compound; space group; system; method; result
monoclinic IrSi2; C2/m; -; PBEsol; density of states N(E) averaged over approximately E_F ± 0.4 eV 0.279 states/eV per atom
monoclinic ordered ZnGa0.5Al0.5; C2/m; -; r2SCAN-L; density of states N(E) averaged over approximately E_F ± 0.4 eV 0.306 states/eV per atom
orthorhombic ordered Hf1.5Ti1.5Al; Pmm2; superlattice with a 1 + 1 repeat; rMS-RPBEl; density of states N(E) averaged over approximately E_F ± 0.4 eV 0.920 states/eV per atom
Sn2CdGeSeSTe2; Pm; 1 + 1 superlattice; HSE06; density of states N(E) averaged over approximately E_F ± 0.4 eV 0.115 states/eV per atom
tetragonal RhMn3Ti4; P4/mmm; -; LAK; density of states N(E) averaged over approximately E_F ± 0.4 eV 0.880 states/eV per atom
monoclinic CrMnB2; P2/c; superlattice with a 2 + 2 repeat; HSE12; "density of states N(E) averaged over approximately E_F ± 0.4 eV 0.211 states/eV per atom; spin polarization near E_F -12.92 %; maximum local spin moment 3.064 μB"
Hf3Zr3Pt4Ni2; P-1; 2 + 2 superlattice; r2SCAN+rVV10; density of states N(E) averaged over approximately E_F ± 0.4 eV 0.656 states/eV per atom
tetragonal AgInAu8La2; P-4m2; superlattice with a 2 + 2 repeat; mTASK; density of states N(E) averaged over approximately E_F ± 0.4 eV 0.379 states/eV per atom
orthorhombic TiZrHf4N2; Cmmm; superlattice with a 1 + 1 repeat; HISS; density of states N(E) averaged over approximately E_F ± 0.4 eV 0.381 states/eV per atom
cubic SnPt4U; F-43m; -; PBEsol; "density of states N(E) averaged over approximately E_F ± 0.4 eV 1.415 states/eV per atom; spin polarization near E_F 64.89 %; maximum local spin moment 1.893 μB"
Nb2SiC; P63/mmc; -; r2SCAN; density of states N(E) averaged over approximately E_F ± 0.4 eV 0.351 states/eV per atom
rhombohedral NiAuO2; R-3m; -; r2SCAN-L; "density of states N(E) averaged over approximately E_F ± 0.4 eV 0.462 states/eV per atom; spin polarization near E_F 76.53 %; maximum local spin moment 0.995 μB"
hcp Cu; P63/mmc; -; SOGGA; density of states N(E) averaged over approximately E_F ± 0.4 eV 0.317 states/eV per atom
TaNb3Co2Ni2; Cm; 2 + 2 superlattice; r2SCAN; density of states N(E) averaged over approximately E_F ± 0.4 eV 0.834 states/eV per atom
orthorhombic Co2Ta2TiZr; Cmmm; superlattice with a 1 + 1 repeat; LDA; density of states N(E) averaged over approximately E_F ± 0.4 eV 1.125 states/eV per atom
hexagonal RuPd; P-6m2; superlattice with a 1 + 1 repeat; HSE06; density of states N(E) averaged over approximately E_F ± 0.4 eV 0.945 states/eV per atom